1. In5Ga3Se6S2 (P3m1), +0.8% uniaxial deformation along [0001]: PBE+D3(BJ) computed minimum direct band gap 0.579 eV